Computed values

film of SiGe(110) on Si₃Ge(112) [diamond structure (110)] by HSE06 (remark: not checked against measurements) -> valence offset (film less substrate) 0.20 eV, conduction offset (film less substrate) 0.38 eV
film of triclinic HfZrO₄(101) [baddeleyite (-101)] on hexagonal BN(0001) by r2SCAN+rVV10 with HSE06 band edges -> valence offset (film less substrate) -1.16 eV, conduction offset (film less substrate) -1.31 eV
film of Rb₂HgO₂(001) on Ca₃WO₆(001) by r2SCAN+rVV10 with HSE06 band edges -> valence offset (film less substrate) -0.39 eV, conduction offset (film less substrate) -1.61 eV
film of cubic C(100) on NaErS₂(101̄4) by r2SCAN+rVV10 with HSE06 band edges (remark: 4f levels left out) -> valence offset (film less substrate) 1.13 eV, conduction offset (film less substrate) 3.30 eV
film of Ga₂AsP(112) [zincblende (110)] on rhombohedral MoS₂(0001) by r2SCAN+rVV10 with HSE06 band edges -> valence offset (film less substrate) 0.23 eV, conduction offset (film less substrate) 0.58 eV
film of InGaAs₂(100) [zincblende (110)] on Sc₂S₃(001) by r2SCAN+rVV10 with HSE06 band edges -> valence offset (film less substrate) 1.22 eV, conduction offset (film less substrate) -0.15 eV
film of NaErS₂(101̄4) on Cu₂ZnSnSe₄(001) by r2SCAN+rVV10 with HSE06 band edges (remark: 4f levels left out) -> valence offset (film less substrate) -1.29 eV, conduction offset (film less substrate) 1.08 eV
P42/nmc HfO2(001) on Fd-3m Gd2Sn2O7(110) by r2SCAN+rVV10 with HSE06 band edges (remark: 4f levels left out) -> valence offset (film less substrate) -0.26 eV, conduction offset (film less substrate) 1.49 eV
film of InGaO₃(0001) on BaTiSi₃O₉(0001) by r2SCAN+rVV10 with HSE06 band edges -> valence offset (film less substrate) -0.39 eV, conduction offset (film less substrate) -2.16 eV
film of Bi₂MoO₆(110) on CsPbCl₃(100) by r2SCAN+rVV10 with HSE06 band edges -> valence offset (film less substrate) -1.58 eV
film of InGaP₂(112) [zincblende (110)] on InGaAs₂(112) [zincblende (110)], lattice match 2 by r2SCAN+rVV10 with dielectric-dependent hybrid r2SCAN band edges (remark: not checked against measurements) -> valence offset (film less substrate) -0.51 eV, conduction offset (film less substrate) 0.80 eV
F-43m GaAs(111)B on R-3m Bi2Se3(0001) by r2SCAN+rVV10 with HSE06 band edges -> valence offset (film less substrate) 1.23 eV